Computed values

formula & symmetry & system & functional & remark & result \\
\hline
bare monoclinic-phase HfO₂ (-111) substrate & - & C atom (bonded to 2 C and N) of intact adsorbed aniline, θ = 0.76 nm⁻² & r2SCAN ΔSCF on r2SCAN+rVV10 geometries & not checked against measurements & C 1s core-level shift relative to C bonded to N and 2 C in gas-phase aniline -0.04 eV; initial-state part of the C 1s shift (relative to C bonded to N and 2 C in gaseous aniline) 1.26 eV; final-state (screening) part of the C 1s shift (relative to C bonded to N and 2 C in gaseous aniline) -1.30 eV \\
H interstitial near the SiO₂/Si(001) interface (model 2) & - & 7.3 Å into the Si from interface 1, bonded to 2 Si at charge +1, bonded to 1 Si at charge -1, Fermi level at the VBM of Si, against H2 molecules & r2SCAN & one site in one model; its depth differs with its charge; not checked against measurements & defect formation energy in charge state -1 2.20 eV \\
amorphous In-Ga-Zn-O (In:Ga:Zn = 5:1:6) & - & Zn atom (bonded to 3 O; to 4 O without the defect; 3.24 Å from the defect) at interstitial H (charge -1; as a hydroxyl; nearest metals Zn at 2.3 Å, Zn at 2.4 Å, In at 2.7 Å, In at 2.7 Å and In at 3.1 Å) & LAK on r2SCAN geometries & such values missed their lab check; a learned potential made the glass; metals trap two of the electrons, and in HSE06 such forms are almost never as stable as charge +1; includes a lasting rearrangement of the glass & ⁶⁷Zn C_Q 19.3 MHz \\
4-layer stack of InSe in AbbA CaaC AccA CbbC stacking & - & atomic planes listed from the bottom, A/B/C for anions and a/b/c for cations & HSE06 on r2SCAN+rVV10 geometries & not checked against measurements & layer 1 contribution to the CBM (layers counted from the bottom) 20 %; layer 2 contribution to the CBM (layers counted from the bottom) 30 %; layer 3 contribution to the CBM (layers counted from the bottom) 30 %; layer 4 contribution to the CBM (layers counted from the bottom) 20 % \\
O vacancy near the amorphous HfO₂/amorphous In₂O₃ interface & - & 1.0 Å deep in a-HfO₂, measured from interface 1 & r2SCAN & one site in one model; shallow levels aren't counted; a lower structure may be missing & q for E_VBM ≤ E_F ≤ E_CBM in a-In₂O₃ 2 e \\
Ag(111) + 10.4 I/nm² (adsorbed on the bare surface) & - & 0.86 nm² slab cell & r2SCAN+rVV10 & a rebuilt layer, which a real surface needn't reach & initial mean Bader charge of surface Ag later bonded to 1 added I 0.00 e; Q_Bader (mean, after modification) of surface Ag bonded to 1 added I 0.08 e; mean d(Ag–Ag) of intact back bonds, pre-modification, surface Ag receiving 1 added I 2.880 angstrom; average length of the unbroken Ag–Ag back bonds after surface modification, for surface Ag atoms with 1 added I attached 2.883 angstrom \\
rutile TiO₂ & P4₂/mnm & titanium-site yttrium (YTi), charge -1, atom: O with 2 Ti at 1.89 to 1.90 Å and 1 Y at 2.19 Å, 2.2 Å from the defect & r2SCAN ΔSCF & such values missed their lab check & O 1s core-level shift (CLS) referenced to the ideal bulk crystal -0.19 eV; initial-state component of the oxygen 1s XPS chemical shift, referenced to the defect-free host -0.32 eV; final-state contribution to the O 1s core-level shift relative to the perfect crystal 0.13 eV \\
β-Si₃N₄(0001) surface with 6.0 NH₂/nm² and 6.0 NH/nm² & - & reaction N-H* + InMe3 → N-InMe2* + CH4 (first ligand exchange), in-plane supercell area 1.50 nm² & HSE06-D3(BJ)//r2SCAN+rVV10 & not checked against measurements & precursor-state adsorption energy before reaction (negative = bound) -1.15 eV; reaction energy from separated reactants to separated products -0.89 eV; best-site reaction energy including product desorption, from separated reactants to separated products (best of the sites found) -1.27 eV; reaction energy ΔE, separated reactants → adsorbed products (before desorption) -1.08 eV; desorption energy of the gaseous product 0.19 eV \\
reaction SiH2Cl2* → SiH2Cl* + Cl* on Si-terminated ZrSi2(021) (axes c < a < b) & - & - & optB88-vdW//rev-vdW-DF2 & the same calculation in rev-vdW-DF2 missed its lab check; DFT didn't follow the whole path & energy barrier for the surface reaction from the adsorbed initial state 0.24 eV; transition-state energy referenced to the vapor-phase reactant -0.27 eV \\
low-density amorphous InGaZnO₄ (5.53 g/cm³) & - & O atom (bonded to 2 In and 1 Ga; 3.44 Å from the defect) at an O vacancy (charge +2; the missing O was bonded to 1 In and 2 Ga; nearest metals In at 2.3 Å, Ga at 2.5 Å, Zn at 2.9 Å, Ga at 3.1 Å and Ga at 3.5 Å) & HSE06 on r2SCAN geometries & such values missed their lab check; a learned potential made the glass & C_Q (e²qQ/h) of ¹⁷O 5.24 MHz \\
gaseous GaBr3(NCMe)⁻ & - & doublet, in loosely held pieces, anion of: (acetonitrile)tribromogallium & ωB97X-D3(BJ) & - & net atomic charge of gallium in the Hirshfeld scheme 0.13 e; Hirshfeld charge q(Br) per atom -0.34 e; Hirshfeld spin population ρ_spin(Ga) 0.64; Hirshfeld atomic spin population of each Br 0.12 \\
Si dangling bond (backed by two Si and one Ge) with added Cl near the interface of HfO2/SiO2 on Si0.75Ge0.25(001) strained to Si & - & Si₀.₇₅Ge₀.₂₅ side, 0.5 Å from interface 1, i.e. the upper (001) face of Si₀.₇₅Ge₀.₂₅ meeting SiO₂ & HISS & one site in one model; shallow levels aren't counted; a lower structure may be missing & stable charge state q for E_F anywhere in the Si₀.₇₅Ge₀.₂₅ band gap 0.00 e \\